Calculated properties

Calculations on SrPuO$_2$I (space group P2$_1$/m) with r2SCAN+rVV10 yield a volume of 24 Å³ per atom.